crystal; space group; system; theory; energy of formation [eV]
Ti3Ga2N; P4132; neutral Ti vacancy, 24-atom cell, from the pure elements; PET-OMat-S (machine-learned potential); 2.7
ScPt₂Sn; #194; neutral interstitial O atom, relative to the pure elements, supercell of 32 atoms; PBEsol; -1.7